{"formula": "clean Co(0001)", "case": "surface Co atom (bonded to H and 9 Co; level with the adsorbate-free surface's top heavy atom; one of 2 alike) beside reacted MeSH (split into CH3S (on Co) and H (on Co)), coverage 1.19 per nm²", "xc": "r²SCAN+rVV10", "remark": "other products may be lower", "bond length Co-H [Å]": 1.75, "shortest bond length Co-Co [Å]": 2.41, "longest bond length Co-Co [Å]": 2.47}
{"formula": "Si-terminated bare CoSi2(111) surface (outermost trilayer Si-Co-Si)", "case": "surface Co atom (bonded to H and 7 Si; 0.6 Å below the adsorbate-free surface's top heavy atom) beside reacted HBr (split into Br (on Co and Si) and H (on Co)), coverage 0.91 per nm²", "xc": "r²SCAN+rVV10", "remark": "other products may be lower", "bond length Co-H [Å]": 1.58, "shortest bond length Co-Si [Å]": 2.22, "longest bond length Co-Si [Å]": 2.35}